Simulation summary

| Crystal | Symmetry | Case | Theory | Remark | Result |
|---|---|---|---|---|---|
| Al-O bond-breaking reaction in wet etching of Al silicate by aqueous HF (cluster model Al(OH)₂(H₂O)-OSi(OH)₃) | - | 3 additional explicit H₂O, etchant at 1 mol L⁻¹, path starting with binding of the new group at the metal center | DLPNO-CCSD(T)/CBS//B3LYP-D4 plus ωB97M-V/SMD solvation | this method missed its lab check; includes the metal's uptake of water; the metal may hold too few waters; forms with a further bridge, which can be much lower, were left out | ΔGRC relative to isolated reactants (T = 25 °C) -5.4 kJ mol⁻¹; Gibbs free energy difference ΔG at 25 °C of transition state 1 (Al-F formation accompanied by H transfer) with respect to the sum of the isolated reactants 20.3 kJ mol⁻¹; ΔG for forming the first intermediate, with the bond unbroken and a new non-water ligand on the metal, from the separate reactants at 25 °C -44.6 kJ mol⁻¹; free energy of the hydrogen-transfer transition state TS2 with respect to the isolated reactants at 25 °C -10.7 kJ mol⁻¹; Gibbs energy of the 2nd intermediate with respect to the infinitely separated reactants at 25 °C (bond retained, new group other than water coordinated to the metal) -22.6 kJ mol⁻¹; relative Gibbs energy of TS3 (Al-O scission, 25 °C, separated reactants = 0) 1.7 kJ mol⁻¹ |
| molybdenum | - | relaxed using the r2SCAN functional | LAK | - | average carrier speed at the Fermi level 9.59 ×10⁵ m/s |
| gallium phosphide | - | W incorporated on the Ga sublattice (WGa), q = +1, 2S = 2, no scattering by free electrons or holes | r²SCAN + T-matrix and Boltzmann transport | this method missed its lab check on dopants that give free carriers; the defect's scattering is probably a little low; leaves out scattering by the defect's spin or reorientation | phononic thermal conductivity at room temperature with 1 × 10¹⁷ defects per cubic centimeter 103 W m⁻¹ K⁻¹; phonon heat conductivity for 1 × 10¹⁸ defects per cubic centimetre at room temperature 98.5 W m⁻¹ K⁻¹; lattice thermal conductivity at room temperature for a defect concentration of 1 × 10¹⁹ cm⁻³ 74.1 W m⁻¹ K⁻¹; lattice thermal conductivity at room temperature for a defect concentration of 1 × 10²⁰ cm⁻³ 36.5 W m⁻¹ K⁻¹; lattice thermal conductivity at room temperature for a defect concentration of 1 × 10²¹ cm⁻³ 14.4 W m⁻¹ K⁻¹ |
| amorphous HfO2 with 6.7 OH per nm² | - | (cyclopentadienyl)tris(dimethylamido)hafnium adsorbed on a full inhibitor layer of butylphosphonic acid (bound by BuPO3H2 + OH* → PC4H10O3* + H2O; 3.3 per nm²), less one molecule per cell,, 1.19 nm² cell, gas at 10 Pa | transition-state theory on HSE06-D3(BJ)//r²SCAN+rVV10 | not checked against measurements; one patch of a glass that a learned potential made; with estimated vibrations | log10 θeq of the intact molecule at 250 °C, neglecting reactions -3.5 |
| Hf2SnC MAX phase | P63/mmc | r2SCAN structure | LAK | - | Sharvin conductance per unit area through the (0001) plane 0.392 ×10¹⁵ S/m²; Sharvin conductance per unit area through the (101̄0) plane 0.583 ×10¹⁵ S/m²; Sharvin conductance per unit area through the (112̄0) plane 0.590 ×10¹⁵ S/m²; Sharvin conductance per unit area through the (101̄1) plane 0.586 ×10¹⁵ S/m² |
| hydroxylated bixbyite In2O3(111), with 3.4 bridging OH per nm² | - | etch step HCl(g) → Cl (on 1 In) + H (on 1 O) (HCl splitting its H-Cl bond, starting over In and O), in-plane cell area of 1.78 nm² | r²SCAN+rVV10 | charges from the smooth valence density | net charge of the gas-derived atoms from Bader analysis of the adsorbed product state -0.03 e |
| a-Ga₂O₃ | - | O atom (bonded to 4 Ga; 3.17 Å from the defect) at an O vacancy holding one H (charge -1; as H on metal; the missing O was bonded to 3 Ga; nearest metals Ga at 1.7 Å, Ga at 1.9 Å, Ga at 2.3 Å, Ga at 3.4 Å and Ga at 3.6 Å) | r2SCAN meta-GGA | not checked against measurements; a learned potential made the glass; metals trap two of the electrons, and in HSE06 such forms are almost never as stable as charge +1; without the cell's charged background, about 0.2 eV higher per unit of positive charge; with the core hole its sign may differ | initial-state O 1s core-level shift (CLS) from the mean O binding energy in the defect-free film 0.66 eV; initial-state ΔBE(O 1s) vs. the same atom without the defect 0.00 eV |
| amorphous In-Ga oxide (In:Ga = 3:1) | - | O atom (bonded to 3 In and 1 Ga at 1.88 to 2.39 Å), defect-free, quenched sample 2 | HSE06 on r²SCAN geometries | such values missed their lab check; a learned potential made the glass | ¹⁷O quadrupole coupling constant (C_Q) -3.10 MHz |